Computed values

RbKBrI (space group P4/mmm), (001) biaxial strain, ε = +3.6%
functional: DFT-PBE
harmonic average of the effective mass of holes over crystal directions: 1.415 m_0
E_strained − E_unstrained: 8.776 meV per atom
⟨σ_∥⟩ (tension positive): 0.795 GPa

Cu2WS2Se2, ultrathin sheet, strained +1.6% along both in-plane axes
functional: DFT-PBE
harmonic average of the effective mass of holes over crystal directions: 0.540 m_0

Li2AgAl3O6 (space group C2/m)
functional: DFT-PBE
remark: doubtful
harmonic average of the effective mass of holes over crystal directions: 3.797 m_0

Al5PAs2Sb2 (space group R3m)
functional: DFT-PBE
harmonic average of the effective mass of holes over crystal directions: 0.223 m_0

TiPtS4 (space group C2/m), cell parameters taken from ZrPtS4
functional: DFT-r2SCAN
harmonic average of the effective mass of holes over crystal directions: 0.946 m_0

BeZnS2 (space group R3m), (0001) biaxial strain, ε = +3%
functional: AM05
harmonic average of the effective mass of holes over crystal directions: 0.532 m_0
E_strained − E_unstrained: 15.61 meV per atom
⟨σ_∥⟩ (tension positive): 4.731 GPa

Ba2TiSnO6 (space group P4/mmm), under uniaxial strain of +2.4% in the [001] direction, other dimensions fixed
functional: SCAN
remark: doubtful
harmonic average of the effective mass of holes over crystal directions: 1.181 m_0

Au8O3S (space group P-42m), (001) biaxial strain, ε = -1.6%
functional: DFT (LDA)
harmonic average of the effective mass of holes over crystal directions: 0.646 m_0

Mo2S3Se, sheet, -0.75% uniaxial strain along a shortest lattice vector
functional: GFN1-xTB (tight binding)
harmonic average of the effective mass of holes over crystal directions: 1.345 m_0
E_strained − E_unstrained: 0.433 meV per atom
uniaxial stress (tension positive): -0.599 N/m

GeSn2N4 (space group Pm)
functional: DFT-PBEsol
remark: doubtful: the gap is so narrow that the bands may be inverted
harmonic average of the effective mass of holes over crystal directions: 2.660 m_0

SnWO5 (space group Pm), (001) biaxial strain, ε = +0.75%
functional: DFT-PBEsol
remark: doubtful: the gap is so narrow that the bands may be inverted
harmonic average of the effective mass of holes over crystal directions: 2.117 m_0

Mg4S3Te (space group Pm), uniaxial strain ε = +0.75% along [010]
functional: DFT-r2SCAN
harmonic average of the effective mass of holes over crystal directions: 0.704 m_0
E_strained − E_unstrained: 0.239 meV per atom
axial stress under uniaxial loading (tensile positive): 0.395 GPa